DFT results

We ran rev-vdW-DF2 on the band of the Mo-F stretch of F bonded to Mo (mixed with the bend of OH bonded to two Al; the higher in wavenumber of 2 such; one mode per cell) at the reacting site before the step O-H* + O-MoF5* → (O)2MoF4* + HF (earlier: MoF6 binds at O-H and loses F as HF) on hydroxylated α-Al2O3(0001), with 15.3 bridging OH per nm² (1.4 nm² cell) (remark: such values missed their lab check in r2SCAN+rVV10) and found that its harmonic vibrational frequency is 652 cm-1. We ran r²SCAN+rVV10 on H2S adsorbed on hydroxylated MgO(111), with 13.1 bridging OH per nm² (associative (non-dissociative) adsorption at 1.09 nm⁻²) and found that its surface distortion energy is 0.20 eV, its E(adsorbate in adsorbed geometry) − E(relaxed free adsorbate) is 0.04 eV, its adsorbate-slab interaction energy, excluding deformation energies is -0.58 eV, its change in nonlocal dispersion energy on adsorption is -0.13 eV, its change in zero-point energy upon adsorption is 0.05 eV and its harmonic wavenumber of the highest-frequency adsorbate mode is 2697 cm-1. When a stack of monoclinic HfO2(010) between W(110) electrodes with 5.6 more O per nm² (interface no. 2) is calculated with r2SCAN (remark: one small model of the interface; the same calculation in HSE06 failed its lab check), the ΦBn = EC(oxide) − EF(metal) is 1.51 eV. When the isolated neutral Rb–Ag diatomic system (unrestricted formalism, lowest electronic state obtained) is calculated with scalar-relativistic LDA (remark: unlike r2SCAN's), the net unpaired electron count at an internuclear distance of 0.6 Å is 0.00 and the net unpaired electron count at an internuclear distance of 0.7 Å is 0.00. We ran HISS on an O vacancy near the interface of SiO2 on Si(110) (5.5 Å into the amorphous SiO2 from interface 2, at a site bonded to 2 Si, Fermi level at the VBM of Si, against O2 molecules) (remark: one site in one model; not converged with the cell's size; not checked against measurements) and found that its E_form(q = +2) is 7.80 eV. When Ge_Si–V_Si in diamond cubic silicon (charge +1, spin 1/2, about Cs symmetry, nucleus: Si with 3 Si at 2.34 to 2.37 Å, 3.86 Å from the atom with the most spin, mean of 2 alike) is calculated with HSE06 (remark: sensitive to the k-mesh; rough, as it's sensitive to the k-mesh; the isotropic part lacks core polarization), the isotropic HFCC of ²⁹Si is -22.2 MHz and the anisotropic ²⁹Si hyperfine constant b (A∥ = a + 2b) is -1.88 MHz. When V_O in hexagonal lanthana in P-3m1 (O sublattice position coordinated by 6 La atoms, mean separation 2.73 Å, total spin magnetization 1 μB (charge state +1), 0 μB (charge state 0)) is calculated with HISS (remark: such values missed their lab check), the ΔE_rel at q = +1, initial geometry q = 0 is 0.68 eV, the mean number of phonons emitted (Huang–Rhys factor) on relaxing in charge state +1 from the charge 0 geometry is 19, the effective phonon frequency ħΩ for charge state +1 in the +1/0 configuration coordinate diagram is 27 meV, the ΔE_rel at q = 0, initial geometry q = +1 is 0.68 eV, the mean number of phonons emitted (Huang–Rhys factor) on relaxing in charge state 0 from the charge +1 geometry is 19 and the effective phonon frequency ħΩ for charge state 0 in the +1/0 configuration coordinate diagram is 27 meV. We ran ωB97X-D3(BJ) on gaseous Ga(iPr)⁺ (doublet, cation of: isopropylgallium) and found that its distance between the central Ga atom and a coordinating C atom is 2.243 Å.